Computed values

We ran DFT-r2SCAN on ZrCu2SeS2 (C2/m) and found that its high-frequency dielectric constant ε∞ (r2SCAN) is 9.44. We ran DFT-r2SCAN on K3NO4 (Pnma) and found that its high-frequency dielectric constant ε∞ (r2SCAN) is 2.42. When Zr2HfN4 (Cmcm) is calculated with DFT-r2SCAN, the high-frequency dielectric constant ε∞ (r2SCAN) is 11.10. When RbSbTeO6 (Imma) is calculated with DFT-r2SCAN, the high-frequency dielectric constant ε∞ (r2SCAN) is 3.41. When Zr2La2O5Se2 (I4/mmm) is calculated with DFT-r2SCAN, the high-frequency dielectric constant ε∞ (r2SCAN) is 5.37. We ran DFT-r2SCAN on TmBO3 (Ama2) and found that its high-frequency dielectric constant ε∞ (r2SCAN) is 3.22. We ran DFT-r2SCAN on ZrPtSn (F-43m) and found that its high-frequency dielectric constant ε∞ (r2SCAN) is 15.26. When SnAl2Ga2Sb2Se (Fmm2) is calculated with DFT-r2SCAN, the high-frequency dielectric constant ε∞ (r2SCAN) is 12.74. We ran DFT-r2SCAN on Ga4CdSb4Se (R3m) and found that its high-frequency dielectric constant ε∞ (r2SCAN) is 13.56. We ran DFT-r2SCAN on CdSmCsTe3 (Cmcm) and found that its high-frequency dielectric constant ε∞ (r2SCAN) is 6.10. When calcite-type ScBO3 (R-3c) is calculated with DFT-r2SCAN, the high-frequency dielectric constant ε∞ (r2SCAN) is 3.63. We ran DFT-r2SCAN on orthorhombic ZnGeN2 and found that its high-frequency dielectric constant ε∞ (r2SCAN) is 5.49.